Simulation summary

optB88-vdW on rev-vdW-DF2 geometries gives an ordered monolayer of the carboxylic acid C12H22O2 (R-COOH → RCOO* + ½ H2, R = undec-10-enyl) on clean Co(0001) (5.44 molecules per nm², 2 per cell) (remark: not checked against measurements) a reaction energy per molecule (from the uncoated surface and the gas, negative if favourable) of -2.28 eV.

rev-vdW-DF2 gives an ordered monolayer of the alkyne C10H18 (R-C≡CH → RCC* + ½ H2, R = octyl) on clean Ni(111) (3.85 molecules per nm², 1 per cell) (remark: not checked against measurements) a reaction energy per molecule (from the uncoated surface and the gas, negative if favourable) of -2.48 eV, a reaction energy per area (from the uncoated surface and the gas, negative if favourable) of -9.5 eV/nm² and a work function of the uncoated surface of 5.37 eV.

optB88-vdW on rev-vdW-DF2 geometries predicts that an ordered monolayer of the carboxylic acid C12H24O2 (R-COOH → RCOO* + ½ H2, R = undecyl) on bare Ir(111) (5.24 molecules per nm², 1 per cell) (remark: not checked against measurements; a thicker slab probably binds a little more strongly) has a reaction energy per molecule (from the uncoated surface and the gas, negative if favourable) of -2.01 eV.

BEEF-vdW on rev-vdW-DF2 geometries gives an ordered monolayer of the sulfonic acid C6H6O3S (R-SO3H → RSO3* + H*, R = phenyl, H* on a surface anion) on pristine MgO(100) (4.55 molecules per nm², 2 per cell) (remark: not checked against measurements) a reaction energy per molecule (from the uncoated surface and the gas, negative if favourable) of -1.67 eV.

r2SCAN+rVV10 on rev-vdW-DF2 geometries gives an ordered monolayer of the alcohol C10H5F17O (R-OH → RO* + H*, R = 1H,1H,2H,2H-perfluorodecyl, H* on a surface anion) on bare wurtzite ZnO(10-10) (2.39 molecules per nm², 2 per cell) (remark: not checked against measurements; protons moved, so the layer isn't quite the equation's product) a reaction energy per molecule (from the uncoated surface and the gas, negative if favourable) of -2.24 eV.

r2SCAN+rVV10 on rev-vdW-DF2 geometries predicts that an ordered monolayer of the thiol C7H8S (R-SH → RS* + H*, R = benzyl, H* on a surface anion) on anatase-type TiO₂ with a clean exposed (101) plane (3.45 molecules per nm², 2 per cell) (remark: not checked against measurements; protons moved, so the layer isn't quite the equation's product) has a reaction energy per molecule (from the uncoated surface and the gas, negative if favourable) of -1.27 eV.

BEEF-vdW on rev-vdW-DF2 geometries predicts that an ordered monolayer of the thiol C10H5F17S (R-SH → RS* + H*, R = 1H,1H,2H,2H-perfluorodecyl, H* on a surface anion) on bare tetragonal SrTiO3(001), TiO2-ended (1.65 molecules per nm², 1 per cell) (remark: not checked against measurements) has a reaction energy per molecule (from the uncoated surface and the gas, negative if favourable) of -1.87 eV.

rev-vdW-DF2 gives an ordered monolayer of the thiol C11H22S (R-SH → RS* + ½ H2, R = undec-10-enyl) on clean Au(111) (5.49 molecules per nm², 2 per cell) (remark: not checked against measurements; without the metal adatoms that real thiolates bind; without the herringbone reconstruction) a reaction energy per molecule (from the uncoated surface and the gas, negative if favourable) of -1.24 eV and a reaction energy per area (from the uncoated surface and the gas, negative if favourable) of -6.8 eV/nm².

r2SCAN+rVV10 on rev-vdW-DF2 geometries predicts that an ordered monolayer of the alcohol C18H38O (R-OH → RO* + H*, R = octadecyl, H* on a surface anion) on bare β-Ga₂O₃(010) (2.91 molecules per nm², 2 per cell) (remark: not checked against measurements; the uncoated surface has a lower, rebuilt form) has a reaction energy per molecule (from the uncoated surface and the gas, negative if favourable) of -3.57 eV.

r2SCAN+rVV10 on rev-vdW-DF2 geometries predicts that an ordered monolayer of the alcohol C18H38O (R-OH → RO* + ½ H2, R = octadecyl) on clean Ta(110) (4.35 molecules per nm², 1 per cell) (remark: not checked against measurements) has a reaction energy per molecule (from the uncoated surface and the gas, negative if favourable) of -3.77 eV and a work function of the uncoated surface of 5.00 eV.

r2SCAN+rVV10 on rev-vdW-DF2 geometries gives an ordered monolayer of the sulfonic acid C6H6O3S (R-SO3H → RSO3* + H*, R = phenyl, H* on a surface anion) on clean (001) surface of monoclinic ZrO₂ (2.48 molecules per nm², 2 per cell) (remark: not checked against measurements; the surface may rebuild to a lower form; includes a rearrangement of the surface) a reaction energy per molecule (from the uncoated surface and the gas, negative if favourable) of -3.35 eV.

r2SCAN+rVV10 on rev-vdW-DF2 geometries gives an ordered monolayer of the carboxylic acid C8H8O2 (R-COOH → RCOO* + ½ H2, R = benzyl) on clean Cu(100) (3.94 molecules per nm², 2 per cell) (remark: not checked against measurements) a reaction energy per molecule (from the uncoated surface and the gas, negative if favourable) of -1.69 eV and a work function of the uncoated surface of 4.67 eV.

BEEF-vdW on rev-vdW-DF2 geometries gives an ordered monolayer of the thiol C6H5F9S (R-SH → RS* + ½ H2, R = 1H,1H,2H,2H-perfluorohexyl) on bare TiN(100) (3.2 molecules per nm², 2 per cell) (remark: not checked against measurements) a reaction energy per molecule (from the uncoated surface and the gas, negative if favourable) of -1.40 eV and a work function of the uncoated surface of 3.15 eV.

rev-vdW-DF2 predicts that an ordered monolayer of the silanetriol C12H28O3Si (O-H* + R-Si(OH)3 → O-Si(OH)2R* + H2O, R = dodecyl) on hydroxylated monoclinic HfO₂ (-111) carrying terminal OH at 2.3 nm⁻² and bridging OH at 2.3 nm⁻² (4.58 molecules per nm², 2 per cell) (remark: not checked against measurements; the silanes aren't cross-linked) has a reaction energy per molecule (from the uncoated surface and the gas, negative if favourable) of -1.90 eV and a reaction energy per area (from the uncoated surface and the gas, negative if favourable) of -8.7 eV/nm².

r2SCAN+rVV10 on rev-vdW-DF2 geometries gives an ordered monolayer of the silanetriol C11H26O3Si (O-H* + R-Si(OH)3 → O-Si(OH)2R* + H2O, R = undecyl) on 4H-SiC(0001), with one OH on each top Si atom (3.49 molecules per nm², 2 per cell) (remark: not checked against measurements; on the hexagonally stacked one of this polytype's two terraces; the silanes aren't cross-linked) a reaction energy per molecule (from the uncoated surface and the gas, negative if favourable) of -1.29 eV.

BEEF-vdW on rev-vdW-DF2 geometries gives an ordered monolayer of the aminosilane C12H29NSi (O-H* + R-SiMe2(NMe2) → O-SiMe2R* + HNMe2, R = octyl) on Si(111), with one OH on each top Si atom (3.13 molecules per nm², 2 per cell) (remark: not checked against measurements; includes a rearrangement of the surface) a reaction energy per molecule (from the uncoated surface and the gas, negative if favourable) of -0.60 eV.

BEEF-vdW on rev-vdW-DF2 geometries predicts that an ordered monolayer of the thiol C7H8S (R-SH → RS* + ½ H2, R = benzyl) on clean Mo(110) (3.58 molecules per nm², 1 per cell) (remark: not checked against measurements) has a reaction energy per molecule (from the uncoated surface and the gas, negative if favourable) of -2.50 eV and a work function of the uncoated surface of 4.79 eV.

BEEF-vdW on rev-vdW-DF2 geometries predicts that an ordered monolayer of the carboxylic acid C5H10O2 (R-COOH → RCOO* + H*, R = butyl, H* on a surface anion) on rutile GeO₂, clean (110) surface (3.74 molecules per nm², 2 per cell) (remark: not checked against measurements; sensitive to the slab's thickness) has a reaction energy per molecule (from the uncoated surface and the gas, negative if favourable) of -1.68 eV.

optB88-vdW on rev-vdW-DF2 geometries gives an ordered monolayer of the amine C12H27N (R-NH2 → RNH2*, R = dodecyl) on pristine RuO₂(110) (2.55 molecules per nm², 1 per cell) (remark: not checked against measurements; r2SCAN+rVV10's magnetism here may be an artefact; without spin, though the layer may be magnetic) a reaction energy per molecule (from the uncoated surface and the gas, negative if favourable) of -3.49 eV.

BEEF-vdW on rev-vdW-DF2 geometries gives an ordered monolayer of the alkyne C6H10 (R-C≡CH → RCC* + ½ H2, R = butyl) on clean Ag(111) (4.63 molecules per nm², 1 per cell) (remark: not checked against measurements) a reaction energy per molecule (from the uncoated surface and the gas, negative if favourable) of 0.08 eV and a work function of the uncoated surface of 4.64 eV.

BEEF-vdW on rev-vdW-DF2 geometries predicts that an ordered monolayer of the phosphonic acid C18H39O3P (R-PO(OH)2 → RPO3* + H2, R = octadecyl) on clean Rh(111) (3.22 molecules per nm², 1 per cell) (remark: not checked against measurements) has a reaction energy per molecule (from the uncoated surface and the gas, negative if favourable) of -1.43 eV and a work function of the uncoated surface of 5.37 eV.

BEEF-vdW on rev-vdW-DF2 geometries predicts that an ordered monolayer of the silanetriol C7H10O3Si (O-H* + R-Si(OH)3 → O-Si(OH)2R* + H2O, R = benzyl) on β-Si₃N₄(0001) substrate with 6.0 OH sites/nm² and 6.0 NH sites/nm² (2 molecules per nm², 1 per cell) (remark: not checked against measurements; the silanes aren't cross-linked; the uncoated surface has a lower, rebuilt form) has a reaction energy per molecule (from the uncoated surface and the gas, negative if favourable) of -0.79 eV.

rev-vdW-DF2 gives an ordered monolayer of the phosphonic acid C6H7O3P (R-PO(OH)2 → RPO3* + H2, R = phenyl) on bare Pt(111) (4.28 molecules per nm², 2 per cell) (remark: not checked against measurements) a reaction energy per molecule (from the uncoated surface and the gas, negative if favourable) of -0.21 eV, a reaction energy per area (from the uncoated surface and the gas, negative if favourable) of -0.9 eV/nm² and a work function of the uncoated surface of 5.99 eV.

rev-vdW-DF2 predicts that an ordered monolayer of the carboxylic acid C19H38O2 (R-COOH → RCOO* + ½ H2, R = octadecyl) on bare ZrN(100) (4.77 molecules per nm², 1 per cell) (remark: not checked against measurements) has a reaction energy per molecule (from the uncoated surface and the gas, negative if favourable) of -4.32 eV, a reaction energy per area (from the uncoated surface and the gas, negative if favourable) of -20.6 eV/nm² and a work function of the uncoated surface of 2.73 eV.

optB88-vdW on rev-vdW-DF2 geometries predicts that an ordered monolayer of the phosphonic acid C11H23O3P (R-PO(OH)2 → RPO3H* + H*, R = undec-10-enyl, H* on a surface anion) on rutile SnO₂, clean (110) surface (3.11 molecules per nm², 2 per cell) (remark: not checked against measurements; sensitive to the slab's thickness; a proton has passed between the heads, so the equation gives their average form) has a reaction energy per molecule (from the uncoated surface and the gas, negative if favourable) of -4.55 eV.

BEEF-vdW on rev-vdW-DF2 geometries gives an ordered monolayer of the sulfonic acid C6H6O3S (R-SO3H → RSO3* + ½ H2, R = phenyl) on clean Ru(0001) (4.54 molecules per nm², 2 per cell) (remark: not checked against measurements) a reaction energy per molecule (from the uncoated surface and the gas, negative if favourable) of -1.53 eV and a work function of the uncoated surface of 5.23 eV.

rev-vdW-DF2 predicts that an ordered monolayer of the thiol C10H5F17S (R-SH → RS* + ½ H2, R = 1H,1H,2H,2H-perfluorodecyl) on bare CoSi2(111), ending in a Si-Co-Si trilayer (2.73 molecules per nm², 1 per cell) (remark: not checked against measurements) has a reaction energy per molecule (from the uncoated surface and the gas, negative if favourable) of -2.09 eV, a reaction energy per area (from the uncoated surface and the gas, negative if favourable) of -5.7 eV/nm² and a work function of the uncoated surface of 5.31 eV.

rev-vdW-DF2 predicts that an ordered monolayer of the phosphonic acid C4H11O3P (R-PO(OH)2 → RPO3H* + ½ H2, R = butyl) on clean Al(111) (4.15 molecules per nm², 2 per cell) (remark: not checked against measurements; a thicker slab binds a little more weakly) has a reaction energy per molecule (from the uncoated surface and the gas, negative if favourable) of -2.77 eV and a reaction energy per area (from the uncoated surface and the gas, negative if favourable) of -11.5 eV/nm².

BEEF-vdW on rev-vdW-DF2 geometries predicts that an ordered monolayer of the thiol C6H6S (R-SH → RS* + ½ H2, R = phenyl) on clean Ti(0001) (3.85 molecules per nm², 2 per cell) (remark: not checked against measurements; r2SCAN+rVV10's magnetism here may be an artefact; a ring has leant over, and binds through its carbons; a packing with broken molecules is lower, so the layer may not last; without spin, though the layer may be magnetic) has a reaction energy per molecule (from the uncoated surface and the gas, negative if favourable) of -3.31 eV.

BEEF-vdW on rev-vdW-DF2 geometries predicts that an ordered monolayer of the thiol C10H5F17S (R-SH → RS* + ½ H2, R = 1H,1H,2H,2H-perfluorodecyl) on bare Pd(111) (3.05 molecules per nm², 1 per cell) (remark: not checked against measurements; r2SCAN+rVV10's magnetism here may be an artefact) has a reaction energy per molecule (from the uncoated surface and the gas, negative if favourable) of -1.74 eV and a work function of the uncoated surface of 5.48 eV.

r2SCAN+rVV10 on rev-vdW-DF2 geometries predicts that an ordered monolayer of the carboxylic acid C13H10O2 (R-COOH → RCOO* + H*, R = biphenyl-4-yl, H* on a surface anion) on pristine AlN(10-10) (3.24 molecules per nm², 1 per cell) (remark: not checked against measurements) has a reaction energy per molecule (from the uncoated surface and the gas, negative if favourable) of -5.57 eV.

r2SCAN+rVV10 on rev-vdW-DF2 geometries predicts that an ordered monolayer of the sulfonic acid C18H38O3S (R-SO3H → RSO3* + H*, R = octadecyl, H* on a surface anion) on pristine GaN(10-10) (4.06 molecules per nm², 2 per cell) (remark: not checked against measurements) has a reaction energy per molecule (from the uncoated surface and the gas, negative if favourable) of -5.25 eV.